First-principles data

At the r2SCAN on r2SCAN+rVV10 geometries level, a C atom (in C2H6Al; bonded to 3 H and Al; one of 2 alike) of reacted AlMe3 (split into C2H6AlBr (with Br from the slab, with no bond to the surface) and CH3 (on Si)) on Si(100)-(2×1) with the dangling bond of every dimer atom saturated by one Br (coverage 0.85 per nm²) (remark: other products may be lower) shows a Bader charge of C (ground state) of -0.74 e, a Bader charge of C (with the core hole, counting its charge) of -1.40 e and an adsorbate's gain of Bader electrons with the core hole (which overstates the charge transfer) of 0.15.
At the transition-state theory on RPBE//r2SCAN+rVV10 level, the reaction N-ZrCl3* + NH3 + NH3 → N-ZrCl2(NH2)* + NH3·HCl (co-reactant's ligand exchange; following N-H* + ZrCl4 → N-ZrCl3* + HCl; the grafted Zr is bonded to one N and three NH2 of the surface) on β-Si3N4(0001) bearing 6.0 NH2 groups and 6.0 NH groups per nm² (1.50 nm² cell) (remark: r2SCAN+rVV10 missed its lab check on barriers; the products lie above the transition state) shows a log10 of the rate constant of crossing the barrier in s⁻¹ (from the adsorbed state, 100 °C) of -1.2, a log10 of the rate constant of crossing the barrier in s⁻¹ (from the adsorbed state, 200 °C) of 1.2, a log10 of the rate constant of crossing the barrier in s⁻¹ (from the adsorbed state, 300 °C) of 2.7 and a log10 of the rate constant of crossing the barrier in s⁻¹ (from the adsorbed state, 400 °C) of 3.8.